Computed values

With r2SCAN meta-GGA, we obtain for a (20-1)-oriented surface of Sc5Ge2 [C2/c, monoclinic] a work function of 3.45 eV.
With r2SCAN+rVV10, we obtain for Cd3CrO6 [P-1, triclinic] a density of 6.12 g/cm³, an energy above competing phases of 60 meV/atom and a cohesive energy of 3.99 eV/atom.
Calculations on TiIr3Al2 [P-3m1, trigonal] with r2SCAN meta-GGA yield a density of 13.37 g/cm³, an energy above competing phases of 61 meV/atom, a cohesive energy of 6.54 eV/atom and a states at Fermi level of 0.35 per eV per atom.
With r2SCAN meta-GGA, we obtain for Na2Au3Ge [R-3m] a density of 10.01 g/cm³, an energy above competing phases of 39 meV/atom, a cohesive energy of 3.03 eV/atom and a states at Fermi level of 0.25 per eV per atom.